Within r²SCAN, monoclinic K<sub>4</sub>Ti<sub>2</sub>(O<sub>2</sub>)<sub>2</sub>F<sub>8</sub>·H<sub>2</sub>O (C2/c, #15) is found to have a hole mass (along b) of 14 m_e and a hole mass (at 14° from the normal to the bc plane) of 34 m_e.